Simulation summary

At the MACE-MPA-0 (machine-learned potential) level, Ti3MoCo2 (P-3m1) shows a K0 of 182 GPa.
According to PBEsol, Hf3Cu2AgS8 (R-3m) has a K0 of 90 GPa.
At the PET-MAD-S 1.6 (machine-learned potential) level, Nb6Al2MgC3 (Cc, monoclinic) shows a K0 of 157 GPa.
According to SevenNet-0 (machine-learned potential), Ti4Ru (I4/m) has a K0 of 132 GPa.
At the r²SCAN level, CuCoTi2 (I4/mmm, tetragonal) shows a K0 of 135 GPa.
According to PBEsol, IrNb4Ti5 (P4/mmm, tetragonal) has a K0 of 160 GPa.
According to r²SCAN, InCo3Y3 (Cmcm, orthorhombic) has a K0 of 68 GPa.
At the PET-OMat-S (machine-learned potential) level, NiPt4Fe5 (P4/mmm, tetragonal) shows a K0 of 209 GPa.
At the PET-OMat-S (machine-learned potential) level, GaAg8 (I4/mmm, tetragonal) shows a K0 of 84 GPa.
At the SevenNet-0 (machine-learned potential) level, CaScSeS (R3m) shows a K0 of 66 GPa.
According to r²SCAN, Ca2CdTe3 (Immm) (on the lattice of Ca2MgTe3) has a K0 of 48 GPa.
According to PBEsol, CoRh2Si (I4/mmm, tetragonal) has a K0 of 253 GPa.
At the PBEsol level, SnInP (I4mm, tetragonal) shows a K0 of 47 GPa.
At the PBEsol level, La2STeH2 (P-3m1) shows a K0 of 76 GPa.
According to r²SCAN, Pd6LaAs (P4/mmm, tetragonal) has a K0 of 134 GPa.
At the PET-MAD-S 1.6 (machine-learned potential) level, Mg5Ca2Si3 (P4mm, tetragonal) shows a K0 of 48 GPa.